Calculated properties

crystal & space group & method & result \\
\hline
tetragonal MnCrGeO$_{6}$ & P4$_{2}$nm & r2SCAN+U & Néel temperature T$_{N}$ 104 K; magnetic ordering temperature in the mean-field approximation 164 K; Curie–Weiss temperature 94 K; bandwidth of the spin-wave dispersion 62 meV; largest spin-wave velocity 4.1 km s⁻¹ \\
orthorhombic CsOsWO6 & Imma, #74 & r2SCAN & Néel temperature T$_{N}$ 117 K; magnetic ordering temperature in the mean-field approximation 340 K; Curie–Weiss temperature -317 K; bandwidth of the spin-wave dispersion 71 meV; largest spin-wave velocity 41 km s⁻¹; lowest magnon propagation speed 9.8 km s⁻¹ \\